Computed values

At the B3LYP-D4/C-PCM level, the Si(OSiH3)F2-OSiH3 cluster model of SiO2 at the second transition state of silicon–oxygen bond scission by HF2⁻ in aqueous medium (6 further explicit waters, etchant at 1 mol/L, associative path; at this point: Si-F forms and H transfer) shows a Si-O distance (bond to the leaving group) of 1.664 Å, a magnitude of the imaginary frequency of 97 cm-1, a Si-F distance (forming bond) of 2.598 Å and an angle between the forming bond and the bond to the leaving group of 178 degrees. At the B3LYP-D4/C-PCM level, the first transition state in the aqueous cleavage of the Si-O bond of Si-OH at a corner of the cage Si4O6, whose other corners bear H (a cluster model of SiO2) by water (helped by H3PO4) (3 further explicit waters, etchant at 1 mol/L, associative path; at this point: Si-O forms) shows a Si-O distance (bond to the leaving group) of 1.605 Å, a magnitude of the imaginary frequency of 99 cm-1, a Si-O distance (forming bond) of 2.397 Å and an angle between the forming bond and the bond to the leaving group of 82 degrees. According to B3LYP-D4/C-PCM, the intermediate in the aqueous cleavage of the Si-O bond of SiH(SiH3)2-OH (a cluster model of silicon) by OH⁻ (3 further explicit waters, etchant at 1 mol/L, associative path; at this point: adduct) has a Si-O distance (bond to the leaving group) of 1.860 Å. According to B3LYP-D4/C-PCM, the third reaction intermediate for HF2⁻-induced rupture of the Si-O bond in a Si(OSiH3)F2-OSiH3 cluster representing SiO2, in aqueous solution (no further explicit waters, etchant at 1 mol/L, associative path; at this point: adduct) has a Si-O distance (bond to the leaving group) of 2.055 Å. According to B3LYP-D4/C-PCM, the first intermediate in the aqueous cleavage of the Si-O bond of SiF-O at a corner of the prism Si6O9, on the edge between its two triangles, whose other corners bear H (a cluster model of SiO2) by HF2⁻ (3 further explicit waters, etchant at 1 mol/L, associative path; at this point: adduct) has a Si-O distance (bond to the leaving group) of 1.672 Å. According to B3LYP-D4/C-PCM, the first intermediate of F⁻ attack on the Si-O bond of the SiO2 cluster model SiF3-OSiH3 in aqueous solution (2 further explicit waters, etchant at 1 mol/L, associative path; at this point: adduct) has a Si-O distance (bond to the leaving group) of 1.659 Å. At the B3LYP-D4/C-PCM level, the first transition state in the aqueous cleavage of the Si-O bond of Si(OH)3-OB(OH)3⁻ (a cluster model of borosilicate glass) by H2PO4⁻ (3 further explicit waters, etchant at 1 mol/L, associative path; at this point: Si-O forms and H transfer) (remark: continuum solvation is poor at so high a charge) shows a Si-O distance (bond to the leaving group) of 1.691 Å, a magnitude of the imaginary frequency of 709 cm-1, a Si-O distance (forming bond) of 1.943 Å and an angle between the forming bond and the bond to the leaving group of 87 degrees. According to B3LYP-D4/C-PCM, TS2 (Si–O hydrolysis assisted by H3PO4, SiGe model cluster Si(GeH3)3-OH, aqueous phase) (3 further explicit waters, etchant at 1 mol/L, associative path; at this point: Si-O breaks and 2 H transfers) has a Si-O distance (bond to the leaving group) of 2.360 Å and a magnitude of the imaginary frequency of 77 cm-1. At the B3LYP-D4/C-PCM level, the first intermediate in the aqueous cleavage of the Si-O bond of Si(OSiH3)F2-OSiH3 (a cluster model of SiO2) by acid hydrolysis with H3O⁺ (6 further explicit waters, etchant at 1 mol/L, associative path; at this point: adduct) shows a Si-O distance (bond to the leaving group) of 1.638 Å. According to B3LYP-D4/C-PCM, the first reaction intermediate formed when H3PO4 breaks the Si-O bond of Si(OSiH3)F2-OSiH3 (a model cluster for SiO2) in water (2 further explicit waters, etchant at 1 mol/L, associative path; at this point: adduct) has a Si-O distance (bond to the leaving group) of 1.660 Å. According to B3LYP-D4/C-PCM, the third stable intermediate on the aqueous hydrolysis pathway for Si-O bond breaking in Si(OH)2F-OSiH3 as a cluster model of SiO2 (4 further explicit waters, in pure water, associative path; at this point: adduct) has a Si-O distance (bond to the leaving group) of 1.884 Å. According to B3LYP-D4/C-PCM, the first transition state in the aqueous acid hydrolysis of the Si-O bond of Si(GeH3)3-OH (a cluster model of SiGe) with H3O⁺ (3 further explicit waters, etchant at 1 mol/L, associative path; at this point: Si-O forms and H transfer) has a Si-O distance (bond to the leaving group) of 1.832 Å, a magnitude of the imaginary frequency of 60 cm-1, a Si-O distance (forming bond) of 2.493 Å and an angle between the forming bond and the bond to the leaving group of 176 degrees. According to B3LYP-D4/C-PCM, the first intermediate in the aqueous cleavage of the Si-O bond of Si(OSi(OH)3)F2-OSi(OH)3 (a cluster model of SiO2) by water (helped by H3PO4) (3 further explicit waters, etchant at 1 mol/L, associative path; at this point: adduct) has a Si-O distance (bond to the leaving group) of 1.635 Å. According to B3LYP-D4/C-PCM, the 2nd intermediate of Si-O scission in SiO2 wet etching (etchant H3PO4, water solvent, cluster model Si(OH)F2-OSiH3) (1 further explicit water, etchant at 1 mol/L, associative path; at this point: adduct) has a Si-O distance (bond to the leaving group) of 1.902 Å. According to ωB97X-D3(BJ), the transition state for the gas-phase ligand-exchange reaction SiH(OCH3)3 + SiH4 → SiH2(OCH3)2 + SiH3OCH3 (singlet path) has a Si-O distance (forming bond) of 1.86 Å and a Si-O Mayer bond order (forming bond) of 0.59. According to B3LYP-D4/C-PCM, the second transition state for Si–O bond cleavage by aqueous F⁻ in the SiO2 cluster model Si(OH)F2-OSiH3 (4 further explicit waters, etchant at 1 mol/L, associative path; at this point: Si-O forms) has a Si-O distance (bond to the leaving group) of 1.668 Å, a magnitude of the imaginary frequency of 58 cm-1, a Si-O distance (forming bond) of 2.705 Å and an angle between the forming bond and the bond to the leaving group of 175 degrees.